Boltzmann equation in r2SCAN+U gives ZrVO4 (zirconium vanadium oxide) in P2/c, #13 a fraction of the lattice thermal conductivity from wave-like tunneling at room temperature in r2SCAN with a Hubbard U correction of 5.77 % and a mode-averaged phonon linewidth normalized by frequency at room temperature in r2SCAN with a Hubbard U correction of 1.8 %. Boltzmann equation in r2SCAN+U predicts that PtTiO3 in P-1 has a fraction of the lattice thermal conductivity from wave-like tunneling at room temperature in r2SCAN with a Hubbard U correction of 4.76 %, a ratio of κph along the most conductive direction to that along the least conductive (300 K, Boltzmann equation, r²SCAN+U) of 1.89, a κ_lat along the lowest-conductivity axis (T = 300 K, BTE, r²SCAN+U) of 4.75 W/m-K, a mode-averaged phonon linewidth normalized by frequency at room temperature in r2SCAN with a Hubbard U correction of 2.9 % and an orientation-averaged phonon thermal conductivity at room temperature from r²SCAN+U Boltzmann transport calculations of 7.31 W/m-K. Boltzmann equation in r2SCAN+U predicts that MnTaO4 (manganese tantalum oxide) in P-1, #2 has a fraction of the lattice thermal conductivity from wave-like tunneling at room temperature in r2SCAN with a Hubbard U correction of 4.3 % and a mode-averaged phonon linewidth normalized by frequency at room temperature in r2SCAN with a Hubbard U correction of 1.6 %. Boltzmann equation in r2SCAN+U gives CuV2O6 (copper metavanadate) in P-1, #2 a fraction of the lattice thermal conductivity from wave-like tunneling at room temperature in r2SCAN with a Hubbard U correction of 7.59 % and a mode-averaged phonon linewidth normalized by frequency at room temperature in r2SCAN with a Hubbard U correction of 2.8 %. Boltzmann equation in r2SCAN+U predicts that Zn2Ti3O8 (zinc titanium oxide) in P63mc, #186 has a fraction of the lattice thermal conductivity from wave-like tunneling at room temperature in r2SCAN with a Hubbard U correction of 21.69 %, a ratio of κph along the most conductive direction to that along the least conductive (300 K, Boltzmann equation, r²SCAN+U) of 1.43, a κ_lat along the lowest-conductivity axis (T = 300 K, BTE, r²SCAN+U) of 3.08 W/m-K, a mode-averaged phonon linewidth normalized by frequency at room temperature in r2SCAN with a Hubbard U correction of 5.1 % and an orientation-averaged phonon thermal conductivity at room temperature from r²SCAN+U Boltzmann transport calculations of 3.96 W/m-K. Boltzmann equation in r2SCAN+U gives Ca2V3O8 (calcium vanadium oxide) in C2/m, #12 a fraction of the lattice thermal conductivity from wave-like tunneling at room temperature in r2SCAN with a Hubbard U correction of 10.1 % and a mode-averaged phonon linewidth normalized by frequency at room temperature in r2SCAN with a Hubbard U correction of 3.5 %.